Simulation summary

* ZnSe (space group Fm-3m): PBE+D3(BJ) (remark: doubtful: it includes the strain energy of another functional's geometry) energy difference ΔE with respect to the zincblende phase 236.0 meV per atom
* wurtzite BP (space group P63mc): TPSS (remark: doubtful: it includes the strain energy of another functional's geometry) energy difference ΔE with respect to the zincblende phase 10.55 meV per atom
* 15R-SiC (space group R3m): PBE+D3(BJ) (remark: doubtful: it includes the strain energy of another functional's geometry) energy difference ΔE with respect to the zincblende phase -0.46 meV per atom